Simulation summary

Formula, Space group, System, Method, Remark, Result
CoAsS, Pmn2_1, applied [010]–[001] shear of +1.2%, optB88-vdW, -, DOS near EF (about ±0.2 eV) 0.100 states/eV per atom; strain energy per atom 0.795 meV atom⁻¹; tangential stress 1.400 GPa
WRuN2, P3m1, -, r2SCAN, doubtful: it relaxed to a cell whose proportions differ from the given one's by over 8%, DOS near EF (about ±0.2 eV) 0.353 states/eV per atom; Fermi velocity averaged over the Fermi surface 3.643 10⁵ m/s; orientationally averaged unscreened plasma frequency 3.571 eV; basal-plane Drude plasma energy ħω_p 3.990 eV; c-axis unscreened plasma energy 2.532 eV; ⟨ρλ⟩ (orientational average) 17.00 10⁻¹⁶ Ω m²
FeB-type HfSi, -, applied [010]–[100] shear of +3.38%, WC, -, DOS near EF (about ±0.2 eV) 0.232 states/eV per atom
In4NP2Sb, P3m1, -, HSE06, -, DOS near EF (about ±0.2 eV) 0.082 states/eV per atom
HfV2N, P4/nmm, keeping the HfTa2N lattice, r2SCAN, doubtful, DOS near EF (about ±0.2 eV) 0.542 states/eV per atom; spin polarisation of the electronic states near the Fermi level -4.37 %; largest atomic spin magnetic moment 1.905 Bohr magnetons
HfPd5, Cmmm, on the lattice of VPd5, PBEsol+SOC, -, DOS near EF (about ±0.2 eV) 0.462 states/eV per atom
YLaSi2, Pmc2_1, -, r2SCAN+SOC, -, DOS near EF (about ±0.2 eV) 0.612 states/eV per atom
CrFeSe2, P-4m2, -, LDA+SOC, not the ground state, DOS near EF (about ±0.2 eV) 0.605 states/eV per atom; largest atomic spin magnetic moment 1.598 Bohr magnetons; largest single-atom μ_orb (magnitude) 0.057 Bohr magnetons
AuCu3Zn4, P4/mmm, -, TM, -, DOS near EF (about ±0.2 eV) 0.255 states/eV per atom
TaTi2C, P6_3/mmc, -, PBEsol, -, DOS near EF (about ±0.2 eV) 0.917 states/eV per atom
TaNiCuSi2, I-4m2, -, HSE06, -, DOS near EF (about ±0.2 eV) 0.158 states/eV per atom; Voigt–Reuss–Hill shear modulus 76.62 GPa; VRH Young's modulus 203.9 GPa; C11 264.4 GPa; C12 184.4 GPa; C13 153.3 GPa
TiNb3C3, R3m, -, PBEsol, -, DOS near EF (about ±0.2 eV) 0.508 states/eV per atom